* O vacancy with added 2 H near the interface of HfO2/SiO2 on Si(001), 0.1 Å into the amorphous SiO2 from interface 1, the upper (001) face of Si against SiO2: HISS (remark: one site in one model; shallow levels aren't counted) stable charge state throughout the Si band gap 0.00 e
* H interstitial close to the Si(110)/SiO2 interface, 3.0 Å into the amorphous SiO2 from interface 2, bonded to 1 O at charge +1, bonded to 1 Si at charge -1: DFT-r2SCAN (remark: one site in one model; shallow levels aren't counted) stable charge state throughout the Si band gap 1 e